(010) dilithium cuprate surface (space group Immm), 3.7 Å slab
functional: PBEsol
mean distance to the nearest neighbour: 1.883 Å
distance between the film's outermost nuclei: 1.848 Å
shortest distance between two atoms: 1.868 Å

NiSb2O4 (space group P42/mbc), neutral O vacancy (next to 2 Ni and 1 Sb), 28-atom cell
functional: r²SCAN+rVV10
remark: not the ground state
net spin moment of the cell: 8 μB
largest spin moment on one atom: 1.640 μB

wurtzite cadmium(II) selenide, V_Se (q = 0) defect, 36-atom simulation cell
functional: HSE06@PBE
theoretical widest gap near the Fermi level: 2.036 eV
theoretical gap between filled and empty levels: 2.036 eV
expt.: undoped CdSe (hexagonal, P63mc): band gap 1.74 eV

copper monoxide (space group P4₂/mmc)
functional: PBEsol+D3(BJ)
density of states within about 0.4 eV of the Fermi level: 0.548 states/eV per atom

MgCdZn₂S₄ (space group P3m1)
functional: HSE06@PBE
theoretical smallest direct gap: 2.741 eV

Sc2AlN3 (space group C2/m)
functional: PBEsol
mean distance from Al to its 6 nearest neighbours: 2.143 Å

Ge₈S₂Te₅Se, 2D slab
functional: revTPSS
remark: doubtful: it includes the strain energy of another functional's geometry
formation energy: -0.08 eV/atom

YAlSc8N10 (space group Cmmm)
functional: revPBE
remark: doubtful: it includes the strain energy of another functional's geometry
formation energy: -1.80 eV/atom

Zr₂N (space group P4₂/mnm), Oᵢ (q = 0) defect, Zr-rich case, periodic cell with 24 atoms
functional: LDA
remark: doubtful: it includes the strain energy of another functional's geometry
formation energy: -5.21 eV

WMo₃S₈ (space group P-6m2), Sb_W defect, 1/4 substitution
functional: PBE+D3(BJ)
remark: doubtful
net spin moment of the cell: 0.905 μB
largest spin moment on one atom: 0.152 μB

AlGa₂As₃ (space group Cm), V_As (q = 0) defect (next to 2 Al and 2 Ga), 36-atom simulation cell
functional: r2SCAN
mean outward shift of the defect site's first shell of neighbours: -0.230 Å
largest shift of a host atom: 0.372 Å

PtCuS₂ (space group P4/mmm)
functional: LAK
remark: doubtful
density of states within about 0.4 eV of the Fermi level: 0.520 states/eV per atom

PbSnSeTe (space group R3m), V_Sn (q = 0) defect, vs. pure elements, 28 atoms/cell
functional: rev-vdW-DF2
formation energy: 1.72 eV

AlB2-type HfB2 (space group P6/mmm), (11-20) surface, 7.8 Å film
functional: PBEsol
work function: 4.32 eV
expt.: HfB2 (P6/mmm): work function 3.54 eV (extrapolated to 0 K from linear high-temperature dependence)

(11-20) Al₂CS surface (space group R3m), 10.4 Å slab
functional: PBE
electron affinity: 3.82 eV

(100) lithium gallium disulfide surface (space group Pmn2₁), 13.3 Å slab
functional: LDA
remark: doubtful: it includes the strain energy of another functional's geometry
surface energy: 0.53 J/m2

calcite-type aluminium orthoborate (space group R-3c), Hg_Al defect, 1/8 substitution
functional: SevenNet-0 (machine-learned potential)
substitution energy: 7.86 eV

TaWMo₂Se₈ (space group Pmm2)
functional: rev-vdW-DF2
remark: doubtful
density of states within about 0.4 eV of the Fermi level: 0.278 states/eV per atom

Co3Ag (space group Pmmn), (100) surface, 6.2 Å film
functional: PBEsol
surface energy: 1.89 J/m2

LaIn3 (space group Pm-3m), neutral In vacancy, 32-atom cell
functional: r2SCAN
mean outward shift of the defect site's first shell of neighbours: -0.021 Å
largest shift of a host atom: 0.039 Å

(11-20) calcium nitride fluoride surface (space group R-3m), 7.1 Å slab
functional: SevenNet-0 (machine-learned potential)
surface energy: 0.92 J/m2

(001) rock-salt indium mononitride surface (space group Fm-3m), 7.1 Å slab
functional: PBE+D3
remark: doubtful
density of states within about 0.2 eV of the Fermi level: 0.149 states/eV per atom

Sc₆InGaN₈ (space group Immm)
functional: LDA
volume: 10.9 Å³/atom

LiBaBi (space group P-62m), (10-10) surface, 7.3 Å film
functional: LDA
ionization potential: 2.95 eV